Simulation summary

TaAg [P4/nmm] was studied in WC, where its density of electronic states g(E) within roughly 0.2 eV on either side of the Fermi level equals 0.822 states/eV per atom and its average electron speed at the Fermi level equals 4.076 10⁵ m/s.
Within rev-vdW-DF2, orthorhombic SeOH₂ [Pca2₁] is found to have an electron effective mass m* of 0.42 m0.
Within GGA-PBEsol, MnRu3Al2 [P4/mmm] (on the lattice of MnCo3Al2) is found to have a calculated bandgap energy of 0.00 eV.
Within r²SCAN, monoclinic Y₅ScNi₂Zn₄ [C2/m] ((001) in-plane biaxial strain of +3%) is found to have a d_max from Sc to its first coordination shell of 3.570 Å and a perpendicular strain ε_⊥ along the (001) normal of -2.061 %.
orthorhombic NbPd₆Cu [Amm2] was studied in GGA-PBEsol, where its volume equals 14.4 Å3/atom.
ZrV2CrC4 [R3m] was studied in SevenNet-l3i5 (machine-learned potential), where its E_f equals -0.38 eV/atom.
Within GGA-PBEsol, ZnPbHg4S2Se4 [Cm] is found to have a volume of 27.7 Å3/atom.
tetragonal Li₂Bi₂O₂SSe [P4mm] was studied in rev-vdW-DF2, where its bulk modulus equals 68 GPa.